Calculations on Mg2Ag5Ga3 (space group R-3m) with DFT-PBE yield a density of 7.21 g/cm³, a cohesive energy of 2.46 eV/atom and a states at Fermi level of 0.30 per eV per atom.
Calculations on tetragonal AlNaTe2 (space group I4/mcm) with G0W0 from r2SCAN, before the exciton yield a theoretical band gap by G0W0, before the exciton of 2.64 eV.
In the lab, LiH2PO4 (Pna21) shows a formation enthalpy of -1586.6 kJ/mol, or -2.0555 eV/atom (298 K). With r2SCAN+D4, we obtain for monoclinic lithium phosphate monobasic (space group Pc) a formation energy of -1.9 eV/atom.
With DFT-r2SCAN, we obtain for tetragonal MgCsAs (space group P4/nmm) a volume of 31 Å³/atom.
Calculations on cubic OsBa2O6 (space group Fm-3m) with DFT-PBE yield a density of 6.53 g/cm³, an energy above competing phases of -60 meV/atom and a cohesive energy of 5.35 eV/atom.
With DFT-r2SCAN, we obtain for Pt5SbTe4 (space group R3m) a density of 11.46 g/cm³, a cohesive energy of 4.36 eV/atom and a states at Fermi level of 0.403 per eV per atom.
Calculations on CaAg3Fe4O12 (space group Im-3) with DFT-r2SCAN yield a formation energy of -1.2 eV/atom.
Calculations on Na6Ru3O10 (space group P1) with DFT-r2SCAN yield an energy above competing phases of 20 meV/atom.
Calculations on monoclinic Be2Y2O5 (space group C2/c) with DFT-HSE06 yield a theoretical least direct gap of 6.00 eV.
With DFT-r2SCAN, we obtain for orthorhombic InAgTeSe (space group I2_12_12_1) a density of 5.75 g/cm³, an energy above competing phases of 12 meV/atom and a cohesive energy of 2.96 eV/atom.
Calculations on tetragonal magnesium selenide (space group P4_2/mnm) with DD-r2SCANH with spin-orbit coupling yield an excess of the least direct gap over the band gap by DD-r2SCANH of 0.00 eV.
Calculations on rhombohedral Be3Ni3FeSi (space group R3) with DFT-PBEsol yield a net magnetic moment of 0.0 μB/atom.